First-principles data

* AuC6 [P6/mmm]: PET-OMAD-S (machine-learned potential) elastic tensor component C11 621.9 GPa, elastic tensor component C12 127.5 GPa, elastic tensor component C13 17.72 GPa, elastic tensor component C33 26.73 GPa, elastic tensor component C44 -2.75 GPa
* ordered ZnS0.2Se0.8 [R3m], +0.5% biaxial strain in the (0001) plane: DFT-PBEsol lattice parameter a 3.962 Å, lattice constant c 48.14 Å, mass density 5.139 g/cm^3, mean nearest-neighbour distance 2.405 Å, minimum first-shell coordination distance d_min of S 2.321 Å, longest S–neighbour distance in the first coordination sphere 2.384 Å